First-principles data

| crystal | space group | case | method | remark | result |
|---|---|---|---|---|---|
| LaPtGe | #194 | - | r²SCAN | - | formation energy -1.18 eV/atom |
| La3Hg2 | #139 | - | HSE | - | lowest optical phonon at the zone centre (negative if imaginary) 37.93 cm⁻¹ |
| tetragonal strontium dicarbide | #139 | (001)-plane biaxial strain: -1.5% | HSE | - | strain normal to the (001) plane 0.278 % |
| Pd2Cu2InSn | #107 | (110)-plane biaxial strain: +1.6% | vdW-DF-cx | - | theoretical band gap 0.00 eV |
| RbAlIn2I6 | #146 | - | HSE | - | theoretical band gap 2.57 eV |
| black elemental phosphorus | #64 | under uniaxial strain of -2.25% in the [100] direction, other dimensions fixed | rVV10 | - | lowest optical phonon at the zone centre (negative if imaginary) 125.4 cm⁻¹ |
| K2TiRuO6 | Fm-3m | - | OFR2 | - | formation energy -1.95 eV/atom |
| Mg3CdZr4Zn4 | #107 | - | HSEsol | - | theoretical band gap 0.00 eV |
| LaScCN2O2 | #156 | - | mBEEF | doubtful | mean electron effective mass 1.85 m_e |
| YCuOSe | P4/nmm | at 2.5 GPa | GGA-PBEsol | - | volume 15.4 Å³/atom |
| W2V2Si3Ge | #6 | - | GGA-PBEsol | - | bulk modulus 200 GPa |
| Na2Ag2TiSe4 | #21 | - | r²SCAN+rVV10 | - | mean electron effective mass 1.21 m_e |